First-principles data

## α-gallium(III) oxide [R-3c, #167]
r²SCAN (on a learned potential's structures, which DFT didn't relax again where its forces were small, with any size correction from that potential's own relaxations) results
migration barrier for interstitial H in all three directions: 0.835 eV

## KMoO(PO4)Cl [P4/nmm, #129]
r²SCAN+U (on a learned potential's structures, which DFT didn't relax again where its forces were small, with any size correction from that potential's own relaxations) results
remark: here with no correction for the supercell's size
migration barrier for interstitial H in all three directions: 0.802 eV